Calculated properties

With RPBE//rev-vdW-DF2, we obtain for Ru(acac)2(CO)2 adsorbed on Ru(10-15) precovered with 4.1 CH3 per nm² (1.69 nm² cell, acac: acetylacetonate) (remark: the same calculation in rev-vdW-DF2 missed its lab check on clean surfaces; an adsorbed state may be short-lived) an adsorption energy relative to that on the clean surface (positive = destabilized) of 1.87 eV.

Calculations on O on N's site next to Ti on Al's site in wurtzite AlN in P63mc (charge -1, spin 3/2, about C1 symmetry, nucleus: Ti with 3 N at 2.06 to 2.21 Å and 1 O at 2.16 Å, part of the defect and with the most spin) with PBEsol on HSE06 geometries (remark: transition-metal guests' couplings missed their lab check; much of the isotropic part may be the PAW potential's error; the orbital term is left out, and may be large) yield an A_iso(⁴⁷Ti) of 4.86 MHz.

With PBEsol on r2SCAN geometries, we obtain for Sc diffusing by the vacancy mechanism in orthorhombic molybdenum mononitride (MoN) in #62 (on the Mo site, paired with a V_Mo, axes b < c < a) (remark: not checked against measurements; the perfect host can distort, which makes this less sure; a structure wasn't relaxed in its final electronic state) a solute–vacancy binding energy (positive = attractive) of 0.32 eV.

Calculations on an O atom (bonded to 4 Zn; 2.81 Å from the defect) at an O vacancy with one H 2.5 Å away (charge -1; as H on metal; the missing O was bonded to 1 In and 3 Zn; the metals nearest to the vacant site are Zn at 1.5 Å, Zn at 1.7 Å, In at 2.1 Å, Zn at 2.1 Å and Zn at 3.1 Å) in amorphous oxide of In and Zn in the atomic ratio 1:3 with r2SCAN (remark: such values missed their lab check; a learned potential made the glass; it may ionize in a larger cell; metals trap two of the electrons, and in HSE06 such forms are almost never as stable as charge +1) yield a NQCC C_Q for ¹⁷O of 2.68 MHz and an electric field gradient asymmetry parameter of 0.41.

Calculations on C bound to the Si vacancy in tetragonal tungsten disilicide (WSi2) in #139 (C coordination: 1 Si + 4 W, incl. E_f(V_Si) vs. elemental Si, C source: CH4, H2 released) with PBEsol on rescaled r2SCAN geometries (remark: not checked against measurements; vacancy energies converge slowly with the cell's size in this crystal) yield a heat of solution without zero-point correction of 5.10 eV and a ΔE_sol (with r2SCAN ZPE correction) of 4.51 eV.

Calculations on gaseous TiMeF (name: fluoro(methyl)titanium) with G0W0@ωB97X-D3(BJ)//ωB97X-D3(BJ) (remark: not checked against measurements) yield an EB of occupied level 7 (numbered from the HOMO, degenerate levels grouped) of 14.0 eV, an EB of occupied level 8 (numbered from the HOMO, degenerate levels grouped) of 14.5 eV, an EB of occupied level 9 (numbered from the HOMO, degenerate levels grouped) of 21.4 eV and an EB of occupied level 10 (numbered from the HOMO, degenerate levels grouped) of 34.6 eV.

Calculations on the reaction SiCl4* → SiCl3* + Cl* on Ni/Si-terminated NiSi(111) precovered with 2.6 PF3 per nm² (1.16 nm² cell) with RPBE//rev-vdW-DF2 (remark: the reactant is unbound in this method, so this means little) yield an ETS − EIS, with the adsorbed reactant as initial state of 1.53 eV.

Calculations on the vapor-phase conversion of Rh(CH2CHCH2)(CO)2 into Rh(CH2CHCH2)(NH2)2(CO)2 via N2H4 oxidative addition with transition-state theory with Eckart tunneling on ωB97M-V//ωB97X-D3(BJ) (remark: this method missed its lab check on rates; spin-contaminated; may be far slower at low pressure) yield a log₁₀ of the rate coefficient in cm³ molecule⁻¹ s⁻¹ at 100 °C in the high-pressure limit of -43.8, a log₁₀ of the rate coefficient in cm³ molecule⁻¹ s⁻¹ at 200 °C in the high-pressure limit of -37.6, a log₁₀ of the rate coefficient in cm³ molecule⁻¹ s⁻¹ at 300 °C in the high-pressure limit of -33.5 and a log₁₀ of the rate coefficient in cm³ molecule⁻¹ s⁻¹ at 400 °C in the high-pressure limit of -30.5.

Calculations on Co diffusion along the Σ5 (310)[001] symmetric tilt grain boundary in bcc Nb with PBEsol (remark: the same calculation in r2SCAN missed its lab check; metastable, as the host can rebuild around the defect) yield a diffusion activation energy along [001], including any defect formation of 0.13 eV, a diffusion activation energy along [1-30], including any defect formation of 0.13 eV, a change in diffusion activation energy from bulk to boundary (direction of lowest activation energy) of -2.12 eV and an Ea,gb(min) − Ea,bulk + ΔE_seg of -2.29 eV.

Calculations on I at an interstitial site in cubic trinickel aluminide (Ni3Al) in #221 (another low site, I takes a site of Al and pushes that atom out, I next to 12 Ni, one Al atom moved from its own site to a site of Ni, host Ni displaced off the lattice sites, 0.04 Å from the nearest ideal Al site) with PBEsol on rescaled r2SCAN geometries (remark: not checked against measurements; run without spin, though r2SCAN would give the crystal moments; the lowest interstitial has a host atom off its site, which may take a high barrier to reach; the small cell strains the interstitial, raising its energy) yield a relative energy (above r2SCAN's most stable site, which has I next to 12 Ni, one Al atom moved from its own site to a site of Ni, host Ni displaced off the lattice sites; without zero-point energy) of 0.06 eV.

With r2SCAN+rVV10, we obtain for Ni_3 cluster on bare TiSi2(001) with the C54 (Strukturbericht) structure (lowest-energy isomer located, incl. any surface reaction) (remark: may include a change of the surface itself; it reacts with the surface, and a lower structure may well be missing; the thin slab distorts; the surface is metastable, as it has a lower form) a shortest intracluster Ni–Ni distance of 2.34 Å, a distance to the nearest surface Si atom of 2.10 Å, a total Bader charge of the cluster of -2.78 e, a sum of the Hirshfeld spin moments of the cluster atoms of 0.0 μ_B and a cluster–support adhesion energy, E_adh (gas-phase cluster fixed in the adsorbed geometry as reference, positive for binding) of 13.56 eV.

With HSE06, we obtain for an adatom of vanadium on free-standing monolayer 2H-WS2 (remark: the carrier is lower when delocalised; such values missed their lab check) a (0/-) level relative to the valence band maximum of 2.83 eV, a (0/-) level's depth below the conduction band minimum of -0.47 eV and an absolute (0/-1) transition level (vacuum level = 0) of -3.28 eV.

Calculations on lead- and tantalum-doped TiO2 anatase (1 Pb and 2 Ta in place of titanium in 16 formula units) (lowest-energy configuration found, zero stress, space group P1, axes of the ideal anatase cell with a ≤ b) with LDA (remark: the same calculation in PBEsol on the r2SCAN+rVV10 structure missed its lab check; the gap is narrow, which makes responses unsure) yield an optical dielectric constant along the a axis of 6.40, an optical dielectric constant along the b axis of 6.51 and a high-frequency relative permittivity parallel to the c axis of 5.83.

With rev-vdW-DF2, we obtain for the reaction Pt(CH3)3(Cp)* → Pt(CH3)2(Cp)* + CH3* on Si-terminated PtSi(011) (axes b < a < c) precovered with 5.7 Cl per nm² (supercell area of 1.58 nm²) (remark: the surface itself rearranges) a platinum-carbon distance in the activated complex (bond being broken) of 2.39 Å, a ν‡ (magnitude of the imaginary frequency, fixed slab) of 269 cm^-1, a net Bader charge on the adsorbate in the activated complex of 0.16 e and a ΔE_ZPE‡ for the forward reaction of 0.00 eV.

Calculations on the reaction Si2Cl6* → SiCl2SiCl3* + Cl* on Si-terminated Mo3Si(110) precovered with 8.9 Si per nm² (1.35 nm² cell) with optB88-vdW//rev-vdW-DF2 (remark: the same calculation in rev-vdW-DF2 missed its lab check on clean surfaces' barriers; the saddle is mainly another motion than the bond's breaking) yield an ETS − EIS, with the adsorbed reactant as initial state of 0.55 eV and an apparent activation barrier, referenced to the gas-phase reactant of -0.24 eV.

Calculations on the reaction O-H* + Co(iPr-amd)2 → O-Co(iPr-amd)* + HiPr-amd (first ligand exchange; iPr-amd = N,N'-diisopropylacetamidinato) on α-cristobalite SiO2(101) with 4.9 single silanols per nm² (1.63 nm² cell) with HSE06-D3(BJ)//r2SCAN+rVV10 (remark: not checked against measurements) yield a reaction energy ΔE, separated reactants → separated products of -0.58 eV, an energy change from separated reactants to products still adsorbed on the surface of -1.97 eV and a desorption energy of the gas-phase product of 1.39 eV.